Relaxed structures from a DFT study of the reaction N-H* + Ti(NMe2)4 → N-Ti(NMe2)3* + HNMe2 (first ligand exchange) on AlN(10-10), with one NH2 on each top Al and one H on each top N

They can include metastable forms, forms that only their symmetry keeps from distorting, and reference structures, such as a clean host or a free molecule. Many lattices were held, and may come from another functional. Learned potentials proposed many of the starting structures, and made any amorphous part.

A free molecule (8 C, 24 H, 4 N and 1 Ti atoms), relaxed in r2SCAN+rVV10:
37
pbc="F F F"
Ti 0 -0.008 -0.001
C -1.834 -0.751 -2.1
N -1.742 -0.178 -0.774
C -3.037 0.099 -0.202
H -2.409 -1.691 -2.1
H -2.331 -0.065 -2.806
H -0.837 -0.97 -2.498
H -3.603 0.82 -0.813
H -2.931 0.514 0.803
H -3.653 -0.813 -0.129
C 2.393 -1.686 -0.837
N 1.043 -1.575 -0.338
C 0.413 -2.866 -0.157
H 2.427 -2.211 -1.807
H 2.832 -0.695 -0.977
H 3.035 -2.251 -0.143
H -0.618 -2.747 0.195
H 0.949 -3.48 0.585
H 0.383 -3.442 -1.097
C 0.522 2.299 -1.92
N 0.886 1.501 -0.776
C 2.061 2.007 -0.1
H -0.369 1.891 -2.402
H 1.332 2.331 -2.666
H 0.306 3.343 -1.636
H 2.296 1.397 0.78
H 2.945 1.997 -0.758
H 1.92 3.046 0.242
C 0.128 -0.642 2.98
N -0.185 0.243 1.886
C -0.645 1.539 2.336
H 0.475 -1.608 2.604
H 0.919 -0.226 3.626
H -0.751 -0.82 3.621
H -0.851 2.196 1.483
H -1.572 1.459 2.927
H 0.104 2.042 2.97

A slab (48 Al, 8 C, 60 H, 64 N and 1 Ti atoms), relaxed in r2SCAN+rVV10 with the first 72 atoms held:
181
Lattice="10.556 0 0 -4.6852 8.7729 0 0 0 32.5" pbc="T T F"
H 1.182 0.505 6
H 3.919 1.971 6
H 6.657 3.428 6
H -1.161 4.895 6
H 1.577 6.352 6
H 4.315 7.818 6
H 2.739 0.37 6.476
H 5.476 1.83 6.475
H 8.215 3.294 6.476
H 0.396 4.754 6.476
H 3.135 6.218 6.476
H 5.872 7.679 6.476
N 1.778 0.233 6.77
N 4.515 1.695 6.77
N 7.253 3.156 6.771
N -0.566 4.62 6.77
N 2.173 6.081 6.771
N 4.91 7.544 6.77
H 8.093 1.277 7.665
H 0.274 2.738 7.665
H 3.012 4.201 7.665
H 5.75 5.662 7.665
H -2.068 7.125 7.665
H 0.67 8.586 7.665
Al 1.391 0.721 8.49
Al 4.128 2.183 8.49
Al 6.866 3.645 8.49
Al -0.952 5.107 8.49
Al 1.786 6.569 8.49
Al 4.524 8.031 8.49
N 8.298 0.921 8.607
N 0.48 2.384 8.607
N 3.218 3.846 8.607
N 5.956 5.308 8.607
N -1.863 6.77 8.607
N 0.875 8.232 8.607
N 3.023 0.95 9.423
N 5.761 2.412 9.423
N -2.057 3.875 9.423
N 0.681 5.337 9.423
N 3.418 6.799 9.423
N -4.4 8.261 9.423
Al 6.633 0.752 9.457
Al 9.371 2.214 9.457
Al 1.553 3.676 9.457
Al 4.29 5.138 9.457
Al 7.028 6.6 9.457
Al -0.79 8.062 9.457
Al 0.003 0.001 11.213
N 6.924 0.212 11.232
Al 2.741 1.463 11.213
N -0.894 1.674 11.232
Al 5.479 2.925 11.213
N 1.843 3.136 11.232
Al -2.339 4.387 11.213
N 4.581 4.598 11.232
Al 0.398 5.849 11.213
N -3.237 6.06 11.232
Al 3.136 7.311 11.213
N -0.499 7.522 11.232
Al 5.278 0.001 12.131
N 1.648 0.213 12.116
Al 8.016 1.463 12.131
N 4.386 1.676 12.116
Al 0.198 2.925 12.131
N 7.124 3.138 12.116
Al 2.936 4.387 12.131
N -0.694 4.6 12.116
Al 5.673 5.849 12.131
N 2.043 6.062 12.116
Al -2.145 7.311 12.131
N 4.781 7.524 12.116
Al 1.369 0.732 13.904
N 8.296 0.945 13.918
Al 4.107 2.194 13.905
N 0.477 2.407 13.918
Al 6.845 3.657 13.905
N 3.215 3.869 13.918
Al -0.975 5.118 13.904
N 5.953 5.331 13.918
Al 1.764 6.581 13.904
N -1.866 6.792 13.918
Al 4.503 8.043 13.904
N 0.872 8.256 13.919
Al 6.651 0.734 14.819
N 3.014 0.942 14.803
Al -1.168 2.194 14.821
N 5.753 2.406 14.803
Al 1.569 3.656 14.82
N 8.49 3.867 14.804
Al 4.308 5.119 14.819
N 0.671 5.328 14.8
Al -3.511 6.58 14.821
N 3.411 6.791 14.798
Al -0.775 8.042 14.819
N -4.407 8.254 14.802
Al 10.542 0.021 16.577
N 6.934 0.222 16.606
Al 2.724 1.481 16.578
N -0.884 1.683 16.611
Al 5.463 2.946 16.578
N 1.853 3.142 16.609
Al 8.198 4.407 16.579
N 4.592 4.606 16.608
Al 0.381 5.869 16.573
N -3.23 6.067 16.61
Al 3.119 7.333 16.572
N -0.495 7.528 16.608
N 1.652 0.188 17.431
N 4.39 1.652 17.424
N 7.127 3.114 17.43
N -0.691 4.577 17.425
N 2.049 6.035 17.414
N 4.783 7.501 17.419
Al 8.039 1.45 17.546
Al 0.221 2.916 17.541
Al 2.957 4.378 17.537
Al 5.691 5.843 17.539
Al -2.124 7.297 17.543
Al 0.614 8.763 17.531
H 1.834 6.415 18.349
H 1.443 0.549 18.373
H 4.181 2.009 18.367
H 6.921 3.463 18.376
H -0.898 4.929 18.369
H 4.572 7.877 18.356
N 8.463 0.946 19.245
N 1.033 8.242 19.221
N 0.612 2.437 19.265
N 3.354 3.889 19.256
N 6.069 5.367 19.266
N -1.75 6.787 19.266
H 9.43 1.096 19.522
H 4.315 4.069 19.538
H 1.987 8.373 19.54
H 1.574 2.578 19.562
H 7.037 5.481 19.555
H -0.789 6.898 19.574
H 0.012 2.712 20.034
H 2.759 4.162 20.029
H 5.484 5.664 20.037
H -2.346 7.069 20.034
H 0.43 8.325 20.028
H 7.882 1.091 20.065
H 3.43 6.735 20.431
H 3.047 0.651 20.741
H 4.517 1.628 20.75
H 1.152 5.861 20.822
H 7.657 3.247 20.882
H 5.951 3.013 21.279
C 3.734 1.218 21.394
C 3.471 7.033 21.494
H 4.111 7.916 21.56
C 6.96 2.989 21.697
H 3.163 2.069 21.803
C 1.289 6.144 21.881
H 9.376 1.767 22.027
H 3.955 6.206 22.044
N 2.149 7.299 22.012
N 7.269 1.697 22.27
H 0.299 6.339 22.305
N 4.288 0.389 22.444
H 7.033 3.794 22.449
H 1.717 5.271 22.404
Ti 6.179 0.175 22.732
H -2.068 7.886 22.681
C 8.612 1.668 22.819
H 8.803 0.726 23.345
C -1.434 8.576 23.264
H 8.773 2.488 23.538
H 2.583 0.575 23.682
H -0.996 8.017 24.094
H 2.432 6.673 24.634
N 1.668 8.616 24.606
H 5.644 1.8 24.903
C 2.179 7.478 25.327
C 6.021 0.949 25.48
H 3.085 7.734 25.904
H 6.896 1.294 26.055
H 1.441 7.092 26.05
H 5.24 0.67 26.206

A slab (48 Al, 8 C, 60 H, 64 N and 1 Ti atoms), relaxed in r2SCAN+rVV10 with the first 72 atoms held:
181
Lattice="10.556 0 0 -4.6852 8.7729 0 0 0 32.5" pbc="T T F"
H 1.182 0.505 6
H 3.919 1.971 6
H 6.657 3.428 6
H -1.161 4.895 6
H 1.577 6.352 6
H 4.315 7.818 6
H 2.739 0.37 6.476
H 5.476 1.83 6.475
H 8.215 3.294 6.476
H 0.396 4.754 6.476
H 3.135 6.218 6.476
H 5.872 7.679 6.476
N 1.778 0.233 6.77
N 4.515 1.695 6.77
N 7.253 3.156 6.771
N -0.566 4.62 6.77
N 2.173 6.081 6.771
N 4.91 7.544 6.77
H 8.093 1.277 7.665
H 0.274 2.738 7.665
H 3.012 4.201 7.665
H 5.75 5.662 7.665
H -2.068 7.125 7.665
H 0.67 8.586 7.665
Al 1.391 0.721 8.49
Al 4.128 2.183 8.49
Al 6.866 3.645 8.49
Al -0.952 5.107 8.49
Al 1.786 6.569 8.49
Al 4.524 8.031 8.49
N 8.298 0.921 8.607
N 0.48 2.384 8.607
N 3.218 3.846 8.607
N 5.956 5.308 8.607
N -1.863 6.77 8.607
N 0.875 8.232 8.607
N 3.023 0.95 9.423
N 5.761 2.412 9.423
N -2.057 3.875 9.423
N 0.681 5.337 9.423
N 3.418 6.799 9.423
N -4.4 8.261 9.423
Al 6.633 0.752 9.457
Al 9.371 2.214 9.457
Al 1.553 3.676 9.457
Al 4.29 5.138 9.457
Al 7.028 6.6 9.457
Al -0.79 8.062 9.457
Al 0.003 0.001 11.213
N 6.924 0.212 11.232
Al 2.741 1.463 11.213
N -0.894 1.674 11.232
Al 5.479 2.925 11.213
N 1.843 3.136 11.232
Al -2.339 4.387 11.213
N 4.581 4.598 11.232
Al 0.398 5.849 11.213
N -3.237 6.06 11.232
Al 3.136 7.311 11.213
N -0.499 7.522 11.232
Al 5.278 0.001 12.131
N 1.648 0.213 12.116
Al 8.016 1.463 12.131
N 4.386 1.676 12.116
Al 0.198 2.925 12.131
N 7.124 3.138 12.116
Al 2.936 4.387 12.131
N -0.694 4.6 12.116
Al 5.673 5.849 12.131
N 2.043 6.062 12.116
Al -2.145 7.311 12.131
N 4.781 7.524 12.116
Al 1.369 0.732 13.903
N 8.294 0.942 13.919
Al 4.108 2.194 13.905
N 0.475 2.406 13.917
Al 6.845 3.658 13.903
N 3.215 3.868 13.92
Al -0.974 5.118 13.905
N 5.952 5.331 13.919
Al 1.764 6.581 13.904
N -1.866 6.791 13.92
Al 4.504 8.042 13.905
N 0.871 8.255 13.919
Al 6.648 0.732 14.82
N 3.015 0.942 14.8
Al -1.17 2.193 14.819
N 5.757 2.407 14.803
Al 1.567 3.655 14.818
N 8.489 3.866 14.805
Al 4.308 5.118 14.822
N 0.673 5.33 14.801
Al -3.511 6.579 14.823
N 3.41 6.791 14.801
Al -0.775 8.043 14.821
N -4.405 8.254 14.801
Al -0.008 0.023 16.576
N 6.921 0.218 16.611
Al 2.728 1.48 16.574
N -0.888 1.679 16.606
Al 5.463 2.944 16.576
N 1.845 3.132 16.603
Al -2.352 4.409 16.58
N 4.593 4.601 16.611
Al 0.377 5.871 16.575
N -3.236 6.06 16.614
Al 3.122 7.335 16.573
N -0.497 7.532 16.612
N 1.661 0.189 17.427
N 4.394 1.657 17.418
N 7.131 3.113 17.435
N -0.688 4.576 17.42
N 2.054 6.031 17.41
N 4.789 7.506 17.416
Al 8.042 1.431 17.538
Al 0.212 2.917 17.537
Al 2.951 4.356 17.53
Al 5.681 5.846 17.544
Al 0.598 8.769 17.54
Al -2.126 7.287 17.551
H 4.171 2.052 18.347
H 4.554 7.897 18.344
H 1.447 0.516 18.378
H 6.989 3.386 18.41
H -0.878 4.99 18.351
H 1.893 6.346 18.37
N 8.406 0.877 19.233
N 3.313 3.817 19.236
N -1.803 6.685 19.244
N 0.512 2.427 19.269
N 5.854 5.544 19.332
N 0.867 8.327 19.318
H 1.859 8.246 19.538
H 9.345 1.098 19.559
H 1.462 2.4 19.616
H 4.127 4.309 19.604
H -2.632 6.233 19.626
H 0.447 7.435 19.568
H 2.598 3.866 19.95
H 6.243 4.77 19.851
H 7.777 0.92 20.033
H -0.074 2.772 20.02
H 5.619 6.274 19.993
H -1.428 7.271 19.988
H 3.461 1.165 20.297
H 5.365 2.224 20.33
H 3.26 6.349 20.449
H 0.912 5.196 20.512
H 1.939 0.299 20.595
H 6.966 2.967 20.563
C 2.828 0.738 21.08
C 6.116 2.48 21.083
C 3.042 6.641 21.492
C 0.896 5.551 21.559
H 2.462 1.572 21.709
N 1.627 6.783 21.729
H 3.566 7.583 21.688
N 6.569 1.313 21.798
H 5.674 3.244 21.751
H -0.156 5.683 21.833
N -1.142 8.522 21.851
Ti 0.792 8.477 22.044
H 8.537 2.008 22.131
H 3.487 5.86 22.134
H 1.315 4.74 22.182
H -2.807 7.278 22.221
C 7.655 1.651 22.695
C -2.037 7.85 22.77
H 7.96 0.782 23.283
H 7.378 2.455 23.398
H -1.489 7.156 23.412
H -2.571 8.565 23.418
H 4.597 1.474 24.011
N 0.879 8.38 23.959
H 1.83 6.548 24.265
C 5.007 0.722 24.694
C 1.425 7.381 24.841
H 5.766 1.217 25.322
H 4.193 0.4 25.365
H 0.659 6.987 25.532
H 2.232 7.792 25.473

A slab (48 Al, 8 C, 60 H, 64 N and 1 Ti atoms), relaxed in r2SCAN+rVV10 with the first 72 atoms held:
181
Lattice="10.556 0 0 -4.6852 8.7729 0 0 0 32.5" pbc="T T F"
H 1.182 0.505 6
H 3.919 1.971 6
H 6.657 3.428 6
H -1.161 4.895 6
H 1.577 6.352 6
H 4.315 7.818 6
H 2.739 0.37 6.476
H 5.476 1.83 6.475
H 8.215 3.294 6.476
H 0.396 4.754 6.476
H 3.135 6.218 6.476
H 5.872 7.679 6.476
N 1.778 0.233 6.77
N 4.515 1.695 6.77
N 7.253 3.156 6.771
N -0.566 4.62 6.77
N 2.173 6.081 6.771
N 4.91 7.544 6.77
H 8.093 1.277 7.665
H 0.274 2.738 7.665
H 3.012 4.201 7.665
H 5.75 5.662 7.665
H -2.068 7.125 7.665
H 0.67 8.586 7.665
Al 1.391 0.721 8.49
Al 4.128 2.183 8.49
Al 6.866 3.645 8.49
Al -0.952 5.107 8.49
Al 1.786 6.569 8.49
Al 4.524 8.031 8.49
N 8.298 0.921 8.607
N 0.48 2.384 8.607
N 3.218 3.846 8.607
N 5.956 5.308 8.607
N -1.863 6.77 8.607
N 0.875 8.232 8.607
N 3.023 0.95 9.423
N 5.761 2.412 9.423
N -2.057 3.875 9.423
N 0.681 5.337 9.423
N 3.418 6.799 9.423
N -4.4 8.261 9.423
Al 6.633 0.752 9.457
Al 9.371 2.214 9.457
Al 1.553 3.676 9.457
Al 4.29 5.138 9.457
Al 7.028 6.6 9.457
Al -0.79 8.062 9.457
Al 0.003 0.001 11.213
N 6.924 0.212 11.232
Al 2.741 1.463 11.213
N -0.894 1.674 11.232
Al 5.479 2.925 11.213
N 1.843 3.136 11.232
Al -2.339 4.387 11.213
N 4.581 4.598 11.232
Al 0.398 5.849 11.213
N -3.237 6.06 11.232
Al 3.136 7.311 11.213
N -0.499 7.522 11.232
Al 5.278 0.001 12.131
N 1.648 0.213 12.116
Al 8.016 1.463 12.131
N 4.386 1.676 12.116
Al 0.198 2.925 12.131
N 7.124 3.138 12.116
Al 2.936 4.387 12.131
N -0.694 4.6 12.116
Al 5.673 5.849 12.131
N 2.043 6.062 12.116
Al -2.145 7.311 12.131
N 4.781 7.524 12.116
Al 1.37 0.732 13.903
N 8.294 0.94 13.921
Al 4.111 2.196 13.906
N 0.48 2.409 13.916
Al 6.846 3.658 13.904
N 3.216 3.868 13.922
Al -0.976 5.118 13.904
N 5.951 5.33 13.919
Al 1.766 6.581 13.904
N -1.868 6.79 13.921
Al 4.508 8.037 13.912
N 0.866 8.253 13.918
Al 6.646 0.722 14.813
N 3.018 0.944 14.802
Al -1.162 2.189 14.81
N 5.761 2.402 14.806
Al 1.568 3.656 14.815
N 8.492 3.862 14.804
Al 4.306 5.128 14.824
N 0.672 5.328 14.799
Al 7.036 6.586 14.825
N 3.399 6.791 14.795
Al -0.779 8.042 14.816
N -4.396 8.265 14.796
N 6.913 0.206 16.613
Al 2.726 1.48 16.571
N -0.881 1.676 16.602
Al 5.471 2.952 16.576
N 1.838 3.128 16.613
Al 8.194 4.413 16.575
N 4.589 4.595 16.611
Al 0.384 5.877 16.565
N 7.315 6.059 16.611
Al 3.187 7.331 16.602
N -0.5 7.534 16.615
Al 5.828 8.741 16.603
N 1.663 0.194 17.429
N 4.394 1.659 17.422
N 7.149 3.093 17.442
N -0.686 4.585 17.416
N 2.056 6.029 17.403
N 4.776 7.533 17.443
Al 5.28 -0.001 17.527
Al 8.033 1.43 17.455
Al 0.196 2.921 17.517
Al 2.957 4.361 17.511
Al 5.632 5.917 17.545
Al -2.14 7.275 17.531
H 4.187 2.07 18.345
H -0.88 4.997 18.343
H 1.503 0.444 18.407
H 6.979 3.504 18.37
H 1.897 6.306 18.373
H 4.137 8.695 19.087
N 3.182 3.764 19.233
N 5.959 5.256 19.243
N -1.863 6.678 19.239
N 8.442 0.872 19.255
N 0.207 2.541 19.335
N 0.842 8.318 19.335
H 9.26 1.474 19.519
H 0.268 7.488 19.508
H 1.795 7.993 19.479
H 2.358 3.32 19.624
H 5.386 4.483 19.56
H -2.56 6.004 19.554
H 0.838 1.903 19.805
H 3.536 4.388 19.947
H 7.761 0.867 20.039
H 0.084 3.333 19.957
H 5.979 5.929 20.003
H -1.586 7.238 20.041
H 3.543 1.207 20.244
H 5.546 2.212 20.164
H 1.129 5.229 20.406
H 3.469 6.501 20.433
H 2.015 0.348 20.547
H 7.073 3.05 20.521
C 2.917 0.777 21.028
C 6.245 2.471 20.965
C 1.048 5.567 21.455
C 3.188 6.687 21.487
N 6.729 1.285 21.638
H 2.568 1.608 21.672
H 5.728 3.168 21.652
H -0.017 5.694 21.679
N 1.762 6.8 21.675
H 3.692 7.609 21.798
N -1.063 8.537 21.771
Ti 0.889 8.484 21.908
H 8.646 2.07 22.064
H 1.441 4.749 22.084
H 3.614 5.859 22.081
H -2.756 7.359 22.219
C 7.771 1.639 22.585
C -1.939 7.899 22.73
H 8.106 0.763 23.145
H 7.431 2.393 23.312
H -1.388 7.181 23.343
H -2.412 8.63 23.408
H 4.651 1.532 23.817
N 0.973 8.458 23.83
H 1.968 6.663 24.207
C 5.081 0.815 24.526
C 1.553 7.513 24.75
H 5.832 1.35 25.13
H 4.278 0.503 25.213
H 2.358 7.97 25.352
H 0.805 7.135 25.469

A slab (48 Al, 8 C, 60 H, 64 N and 1 Ti atoms), relaxed in r2SCAN+rVV10 with the first 72 atoms held:
181
Lattice="10.556 0 0 -4.6852 8.7729 0 0 0 32.5" pbc="T T F"
H 1.182 0.505 6
H 3.919 1.971 6
H 6.657 3.428 6
H -1.161 4.895 6
H 1.577 6.352 6
H 4.315 7.818 6
H 2.739 0.37 6.476
H 5.476 1.83 6.475
H 8.215 3.294 6.476
H 0.396 4.754 6.476
H 3.135 6.218 6.476
H 5.872 7.679 6.476
N 1.778 0.233 6.77
N 4.515 1.695 6.77
N 7.253 3.156 6.771
N -0.566 4.62 6.77
N 2.173 6.081 6.771
N 4.91 7.544 6.77
H 8.093 1.277 7.665
H 0.274 2.738 7.665
H 3.012 4.201 7.665
H 5.75 5.662 7.665
H -2.068 7.125 7.665
H 0.67 8.586 7.665
Al 1.391 0.721 8.49
Al 4.128 2.183 8.49
Al 6.866 3.645 8.49
Al -0.952 5.107 8.49
Al 1.786 6.569 8.49
Al 4.524 8.031 8.49
N 8.298 0.921 8.607
N 0.48 2.384 8.607
N 3.218 3.846 8.607
N 5.956 5.308 8.607
N -1.863 6.77 8.607
N 0.875 8.232 8.607
N 3.023 0.95 9.423
N 5.761 2.412 9.423
N -2.057 3.875 9.423
N 0.681 5.337 9.423
N 3.418 6.799 9.423
N -4.4 8.261 9.423
Al 6.633 0.752 9.457
Al 9.371 2.214 9.457
Al 1.553 3.676 9.457
Al 4.29 5.138 9.457
Al 7.028 6.6 9.457
Al -0.79 8.062 9.457
Al 0.003 0.001 11.213
N 6.924 0.212 11.232
Al 2.741 1.463 11.213
N -0.894 1.674 11.232
Al 5.479 2.925 11.213
N 1.843 3.136 11.232
Al -2.339 4.387 11.213
N 4.581 4.598 11.232
Al 0.398 5.849 11.213
N -3.237 6.06 11.232
Al 3.136 7.311 11.213
N -0.499 7.522 11.232
Al 5.278 0.001 12.131
N 1.648 0.213 12.116
Al 8.016 1.463 12.131
N 4.386 1.676 12.116
Al 0.198 2.925 12.131
N 7.124 3.138 12.116
Al 2.936 4.387 12.131
N -0.694 4.6 12.116
Al 5.673 5.849 12.131
N 2.043 6.062 12.116
Al -2.145 7.311 12.131
N 4.781 7.524 12.116
Al 1.37 0.733 13.903
N 8.294 0.94 13.921
Al 4.111 2.196 13.906
N 0.48 2.409 13.916
Al 6.846 3.658 13.904
N 3.215 3.868 13.922
Al -0.976 5.118 13.904
N 5.951 5.33 13.919
Al 1.765 6.581 13.904
N -1.869 6.79 13.921
Al 4.508 8.037 13.912
N 0.865 8.253 13.918
Al 6.646 0.722 14.813
N 3.017 0.944 14.803
Al -1.162 2.189 14.81
N 5.761 2.402 14.805
Al 1.568 3.656 14.815
N 8.492 3.862 14.803
Al 4.305 5.128 14.823
N 0.671 5.329 14.8
Al 7.035 6.586 14.825
N 3.399 6.792 14.796
Al -0.78 8.042 14.816
N -4.397 8.265 14.797
N 6.913 0.206 16.613
Al 2.725 1.48 16.571
N -0.882 1.676 16.602
Al 5.471 2.953 16.576
N 1.837 3.128 16.613
Al 8.194 4.413 16.574
N 4.588 4.595 16.609
Al 0.383 5.877 16.566
N 7.314 6.059 16.611
Al 3.186 7.331 16.603
N -0.501 7.534 16.615
Al 5.828 8.741 16.604
N 1.663 0.194 17.43
N 4.394 1.659 17.421
N 7.148 3.094 17.441
N -0.687 4.585 17.416
N 2.055 6.03 17.403
N 4.776 7.533 17.444
Al 8.032 1.431 17.454
Al 0.196 2.92 17.518
Al 2.956 4.361 17.512
Al 5.63 5.917 17.544
Al -2.141 7.275 17.532
Al 0.594 8.772 17.527
H 4.187 2.069 18.345
H -0.882 4.997 18.343
H 1.503 0.444 18.408
H 6.979 3.504 18.37
H 1.896 6.306 18.373
H 4.135 8.697 19.084
N 3.183 3.764 19.234
N 5.954 5.252 19.241
N -1.867 6.675 19.24
N 8.44 0.873 19.254
N 0.207 2.542 19.336
N 0.841 8.32 19.334
H 9.256 1.475 19.521
H 5.386 4.471 19.547
H 0.265 7.492 19.511
H 1.793 7.994 19.482
H 2.358 3.321 19.626
H -2.568 6.005 19.553
H 0.838 1.905 19.808
H 3.534 4.391 19.946
H 7.757 0.867 20.037
H 0.084 3.336 19.957
H 5.96 5.918 20.006
H -1.587 7.233 20.043
H 5.544 2.209 20.165
H 3.553 1.208 20.256
H 1.109 5.24 20.404
H 3.45 6.509 20.389
H 7.071 3.048 20.519
H 2.023 0.353 20.554
C 2.924 0.777 21.038
C 6.242 2.472 20.966
C 3.192 6.695 21.449
C 1.054 5.571 21.457
N 6.725 1.289 21.646
H 5.726 3.173 21.648
H 2.577 1.607 21.685
H -0.005 5.694 21.709
N 1.771 6.803 21.669
H 3.699 7.619 21.748
N -1.059 8.533 21.78
Ti 0.893 8.483 21.916
H 3.635 5.869 22.033
H 8.639 2.079 22.069
H 1.464 4.748 22.071
H -2.754 7.357 22.225
C 7.766 1.648 22.591
C -1.937 7.895 22.737
H 8.103 0.775 23.155
H 7.424 2.405 23.315
H -1.387 7.177 23.349
H -2.41 8.626 23.415
H 4.674 1.527 23.841
N 0.984 8.445 23.838
H 1.967 6.641 24.199
C 5.097 0.799 24.544
C 1.562 7.492 24.75
H 4.29 0.486 25.226
H 5.851 1.323 25.155
H 2.376 7.939 25.348
H 0.816 7.116 25.472

A slab (48 Al, 8 C, 60 H, 64 N and 1 Ti atoms), relaxed in r2SCAN+rVV10 with the first 72 atoms held:
181
Lattice="10.556 0 0 -4.6852 8.7729 0 0 0 32.5" pbc="T T F"
H 1.182 0.505 6
H 3.919 1.971 6
H 6.657 3.428 6
H -1.161 4.895 6
H 1.577 6.352 6
H 4.315 7.818 6
H 2.739 0.37 6.476
H 5.476 1.83 6.475
H 8.215 3.294 6.476
H 0.396 4.754 6.476
H 3.135 6.218 6.476
H 5.872 7.679 6.476
N 1.778 0.233 6.77
N 4.515 1.695 6.77
N 7.253 3.156 6.771
N -0.566 4.62 6.77
N 2.173 6.081 6.771
N 4.91 7.544 6.77
H 8.093 1.277 7.665
H 0.274 2.738 7.665
H 3.012 4.201 7.665
H 5.75 5.662 7.665
H -2.068 7.125 7.665
H 0.67 8.586 7.665
Al 1.391 0.721 8.49
Al 4.128 2.183 8.49
Al 6.866 3.645 8.49
Al -0.952 5.107 8.49
Al 1.786 6.569 8.49
Al 4.524 8.031 8.49
N 8.298 0.921 8.607
N 0.48 2.384 8.607
N 3.218 3.846 8.607
N 5.956 5.308 8.607
N -1.863 6.77 8.607
N 0.875 8.232 8.607
N 3.023 0.95 9.423
N 5.761 2.412 9.423
N -2.057 3.875 9.423
N 0.681 5.337 9.423
N 3.418 6.799 9.423
N -4.4 8.261 9.423
Al 6.633 0.752 9.457
Al 9.371 2.214 9.457
Al 1.553 3.676 9.457
Al 4.29 5.138 9.457
Al 7.028 6.6 9.457
Al -0.79 8.062 9.457
Al 0.003 0.001 11.213
N 6.924 0.212 11.232
Al 2.741 1.463 11.213
N -0.894 1.674 11.232
Al 5.479 2.925 11.213
N 1.843 3.136 11.232
Al -2.339 4.387 11.213
N 4.581 4.598 11.232
Al 0.398 5.849 11.213
N -3.237 6.06 11.232
Al 3.136 7.311 11.213
N -0.499 7.522 11.232
Al 5.278 0.001 12.131
N 1.648 0.213 12.116
Al 8.016 1.463 12.131
N 4.386 1.676 12.116
Al 0.198 2.925 12.131
N 7.124 3.138 12.116
Al 2.936 4.387 12.131
N -0.694 4.6 12.116
Al 5.673 5.849 12.131
N 2.043 6.062 12.116
Al -2.145 7.311 12.131
N 4.781 7.524 12.116
Al 1.369 0.733 13.903
N 8.294 0.94 13.922
Al 4.112 2.196 13.906
N 0.48 2.41 13.912
Al 6.844 3.657 13.903
N 3.218 3.867 13.921
Al -0.977 5.117 13.904
N 5.951 5.33 13.919
Al 1.765 6.582 13.901
N -1.868 6.791 13.924
Al 4.507 8.036 13.914
N 0.866 8.255 13.919
Al 6.649 0.722 14.82
N 3.018 0.943 14.802
Al -1.162 2.189 14.811
N 5.762 2.401 14.807
Al 1.568 3.657 14.811
N 8.489 3.861 14.801
Al 4.306 5.128 14.825
N 0.672 5.331 14.797
Al 7.033 6.587 14.827
N 3.395 6.789 14.793
Al -0.776 8.044 14.817
N -4.395 8.265 14.795
N 6.907 0.206 16.621
Al 2.723 1.482 16.569
N -0.875 1.685 16.597
Al 5.472 2.949 16.575
N 1.839 3.13 16.602
Al 8.196 4.409 16.57
N 4.596 4.593 16.612
Al 0.387 5.877 16.562
N 7.316 6.053 16.616
Al 3.18 7.332 16.599
N -0.492 7.538 16.622
Al 5.822 8.75 16.602
N 1.661 0.192 17.428
N 4.393 1.66 17.428
N 7.15 3.092 17.441
N -0.69 4.593 17.401
N 2.056 6.021 17.41
N 4.771 7.53 17.417
Al 5.276 0.011 17.53
Al 8.056 1.406 17.498
Al 0.197 2.931 17.516
Al 2.96 4.349 17.509
Al 5.626 5.929 17.537
Al -2.137 7.277 17.522
H 4.149 2.106 18.331
H -0.89 5 18.329
H 1.488 0.46 18.399
H 6.987 3.396 18.403
H 1.934 6.285 18.388
H 8.766 0.003 19.171
N 3.298 3.761 19.212
N -1.814 6.679 19.232
N 8.333 0.93 19.284
N 0.26 2.67 19.34
N 5.788 5.51 19.333
H 0.469 7.352 19.438
H 1.878 8.164 19.4
N 0.863 8.296 19.373
H 9.118 1.526 19.588
H -2.65 6.232 19.603
H 4.036 4.287 19.678
H 0.871 2.042 19.843
H 2.534 3.567 19.846
H 6.362 4.822 19.799
H 0.134 3.497 19.913
H 5.667 6.294 19.963
H -1.45 7.271 19.973
H 3.406 1.233 20.198
H 5.426 2.386 20.246
H 1.908 0.317 20.48
H 7.358 1.044 20.477
H 3.075 5.961 20.537
C 2.791 0.764 20.97
H 6.748 3.311 21.003
C 6.037 2.485 21.147
H 3.264 7.619 21.123
N 6.77 1.245 21.412
C 2.897 6.621 21.4
H 1.172 4.605 21.492
H 2.421 1.564 21.639
Ti 0.747 8.393 21.736
N -1.166 8.528 21.7
N 1.498 6.662 21.773
H 5.384 2.755 21.985
H 8.537 2.182 22.087
H -2.779 7.227 22.087
C 0.986 5.398 22.233
H 3.531 6.262 22.229
C 7.783 1.467 22.449
H -0.092 5.457 22.4
C -2.025 7.825 22.627
H 8.29 0.53 22.693
H 1.467 5.08 23.174
H -1.443 7.155 23.263
H -2.57 8.525 23.282
H 7.327 1.858 23.361
H 4.04 1.392 23.648
N 0.819 8.655 23.668
H 2.296 7.233 24.109
C 4.748 0.919 24.335
C 1.718 8.017 24.601
H 5.399 1.71 24.748
H 2.428 8.733 25.05
H 4.175 0.515 25.187
H 1.165 7.56 25.439
